CoInMnNi [F-43m, no. 216] | PET-OMat-S (machine-learned potential) | bulk modulus B0: 144 GPa